| Crystal | System | Functional | Remark | log10(net TOF / s⁻¹) at 250 °C, without competing reactions | log10(net TOF / s⁻¹) at 400 °C, without competing reactions | log10(net TOF / s⁻¹) at 550 °C, without competing reactions |
|---|---|---|---|---|---|---|
| amorphous Al<sub>2</sub>O<sub>3</sub> surface bearing 7.2 OH groups per nm² | reaction O-H* + WF6 → O-WF5* + HF at a full inhibitor layer of aniline (bound by aniline + OH* → C6H6N* + H2O; 4.5 per nm²), in-plane cell area 1.11 nm², pressure of the gas 10 Pa | transition-state theory on rev-vdW-DF2//r2SCAN+rVV10 | not checked against measurements; a higher saddle may lie on the way; an unconfirmed saddle; one patch of a glass that a learned potential made; the slab has a lower form; with estimated vibrations | -25.2 | -19.7 | -16.2 |